Calculated properties

| crystal | symmetry | system | functional | energy of cleavage [J/m²] |
|---|---|---|---|---|
| 1T-TaS2 | P-3m1 | sheet, 3 layers | optB88-vdW | 0.56 |